Calculated properties

| Compound | Space group | Functional | Electron effective mass [mₑ] |
|---|---|---|---|
| monoclinic YIn2ScN4 | #12 | revTPSS | 0.19 |